CrRu3(001) slab [Pmmn], 9.2 Å thick film by r2SCAN → work function 4.64 eV
MgTmSn [I4/mmm], (100) surface, 4.4 Å film by PBEsol → work function 3.50 eV
V2Sn [I4/mmm], (110) surface, 9.1 Å film by PBEsol → work function 4.53 eV
MgFe4Sn6 [I-42m], (001) surface, 9.5 Å film by r2SCAN → work function 4.52 eV
BaCa(100) slab [P4/nmm], 11.7 Å thick film by r2SCAN → work function 2.47 eV
TaNb2Co9, (0001) surface slab, ≈12-Å-thick layer, indices in the ordered crystal's lattice basis by HSE06 (remark: doubtful) → work function 4.89 eV
Sr3Au4Al2(010) slab [C2/m], 6.9 Å thick film by HISS → work function 3.01 eV
TiNiAl2 [P3m1], (11-20) surface, 9.8 Å film by PBEsol → work function 3.68 eV
ScV2Ga4(101) slab [I4/mmm], 16.0 Å thick film by HSE06 → work function 4.69 eV
Ta5W4Pt(110) slab [P4/mmm], 9.1 Å thick film by HSE06 → work function 4.83 eV
Ba4SrAu(010) slab [P21/m], 4.2 Å thick film by BLYP+D3(BJ) → work function 0.70 eV
arsenopyrite-type IrN2(001) slab, 6.9 Å thick film by r2SCAN → work function 4.66 eV
V5Ir [Cmmm], (010) surface, 12.5 Å film by LDA → work function 4.44 eV
YCo2BGe(100) slab [I4mm], 5.6 Å thick film by HSE06 → work function 4.15 eV
HfZrBiSb(11-20) slab [P-3m1], 4.1 Å thick film by PBEsol (remark: doubtful) → work function 4.48 eV
V8N(100) slab [P42/mnm], 12.9 Å thick film by PBEsol → work function 4.77 eV